DFT results

Crystal	Space group	System	Functional	Remark	Result	experiment
cubic ZnTe(110) slab	-	4.4 Å film	GLLB-SC	-	theoretical lowest direct band-gap energy E$_{dir}$ 3.563 eV	bulk ZnTe (sphalerite, F-43m): band gap 2.25 eV (at Γ)
BeZn2S2Te	Imm2	(010) surface, 3.9 Å film	GGA-PBE	-	E$_{vac}$ − E$_{CBM}$ 2.85 eV	-
IrAgCuAl9	P4mm	neutral Al vacancy (next to 8 Al and 4 Ir), 24-atom cell	GGA-PBE	-	electronic density of states near the Fermi level (within about 0.4 eV) 0.318 states/eV per atom	-
trigonal AgCuClBr(11$\bar{2}$0) slab	No. 156	4.0 Å film	GGA-PBEsol	-	VBM depth below vacuum 5.12 eV	-
SnSi5C6	P3m1	-	GGA-PBE	-	shear modulus (VRH average) 154.4 GPa; VRH Young's modulus 365.1 GPa; single-crystal elastic constant C11 422.9 GPa; single-crystal elastic constant C12 86.52 GPa	-
tetragonal GeO$_{2}$	No. 141	neutral Ge vacancy, 30-atom cell	GGA-PBE	-	average outward breathing displacement of the defect's nearest neighbours 0.168 Å; maximum atomic displacement in the host lattice 0.387 Å	-
hexagonal NaAuTe(11$\bar{2}$0) slab	No. 194	9.4 Å film	HSEsol	-	theoretical lowest direct band-gap energy E$_{dir}$ 2.861 eV	-
rhombohedral ZrTiN$_{2}$(10$\bar{1}$0) slab	No. 166	4.5 Å film	GGA-PBE	-	surface formation energy 2.54 J/m2	-
Cu3In2AlO6	C2/m	(100) surface, 21.1 Å film	PBE+U+D3(BJ)	-	surface formation energy 2.07 J/m2	-
tetragonal AgCuIn$_{4}$(100) slab	No. 97	13.5 Å film	AM05	doubtful	electronic density of states near the Fermi level (within about 0.2 eV) 0.408 states/eV per atom	-
rhombohedral Al$_{2}$PAs(11$\bar{2}$0) slab	No. 160	7.9 Å film	GGA-PBEsol	-	mean nearest-neighbour (NN) spacing 2.367 Å; extent of the slab's atomic coordinates along the surface normal 6.586 Å; min. internuclear distance 2.331 Å	-
TiGe2O6	C2/c	-	revTPSS	-	volume per atom 13.0 Å³ per atom	-